Calculated properties

NaCo₃CrS₅ in Cm by r2SCAN meta-GGA -> largest atomic magnetic moment 2.78 μB, saturation magnetic polarisation J_s 0.00 T, min(E_non-FM) − E_FM -117 meV per magnetic atom
C₈H₇ONS in Pc by r2SCAN+D4 -> ρ 1.47 g cm⁻³, energy relative to competing phases 216 meV per atom
CaPbFe₂O₅ in Amm2 by r2SCAN meta-GGA -> V/N 12.3 Å³ per atom
LaEuScZrO6 in P21, temperature: 2400 by PET-OMat -> mean CLTE, 300 K to 2400 K (MD, universal potential) 14.9 ppm/K